formula	space group	system	method	remark	result
Ge2 Mn3 Sn1	P6/mmm, #191	-	LDA	-	density of states within about 0.4 eV of the Fermi level 0.770 states/eV per atom; spin polarisation near the Fermi level 4.27 %; largest spin moment on one atom 1.927 μB
Nb2MoCN2	P3m1	neutral Mo vacancy, 24-atom cell, from the pure elements	MACE-MPA-0 (machine-learned potential)	-	formation energy 2.62 eV
Co6 Fe1 Pd1(11-20) surface	P3m1, #156	5.0 Å thin film	HSE06	doubtful: the run may have ended in a false, metastable or unconverged electronic or spin state	density of states within about 0.2 eV of the Fermi level 0.221 states/eV per atom; spin polarisation near the Fermi level 17.73 %
Mn2Ga2Sn	P-3m1	(10-10) surface, 11.3 Å film	PBEsol	-	work function 4.40 eV
S2 Te1	C2, #5	sheet, layer count 4	HSE06+D3	-	theoretical smallest direct gap 2.632 eV; hole mass (harmonic mean over directions) 0.947 m_e
Y2ZrZn3	P-3m1	(10-10) surface, 4.2 Å film	r2SCAN	-	surface energy 1.32 J/m²
Bi1 F5 Ni1	C2/c, #15	-	PBEsol	not the ground state	largest spin moment on one atom 1.668 μB
P1 Sb1	R3m, #160	sheet, layer count 5	LDA	doubtful	work function 4.14 eV
La1 P1 Pd2 Sb1	Cmme, #67	Cu substituting for Pd (Cu_{Pd}) (5-fold site), 1-in-12 replacement	r²SCAN+SOC	doubtful: it includes the strain energy of another functional's geometry	substitution energy 0.92 eV
Be1 Ge1 Li2	F-43m, #216	-	LDA	-	volume 11.7 Å³ per atom
Y4N2S2Se	C2/m	(010) surface, 5.7 Å film	HSE06	-	electron affinity 2.78 eV
Mo3 S3 Se5 V1	P3m1, #156	-	HSE03	-	largest spin moment on one atom 1.185 μB
HfSeTe	-	neutral Se vacancy (site 2 of 3) in a sheet, 27-atom cell, from the pure elements	HSE06	doubtful: it includes the strain energy of another functional's geometry	formation energy 3.83 eV
MgCd2HgTe4	P3m1	(11-20) surface, 11.5 Å film	HSE06	-	electron affinity 3.78 eV
Al1 C1 N1 Si1	P3m1, #156	vanadium substituting for Si, 1-in-18 replacement	MACE-MPA-0+D3(BJ) (machine-learned potential)	-	substitution energy 2.34 eV
As2 Cr2 Sr1	I4/mmm, #139	neutral Cr vacancy (V_{Cr}), 25 atoms per supercell, pure elements as reference	PET-OMat-S (machine-learned potential)	not the ground state	formation energy 0.30 eV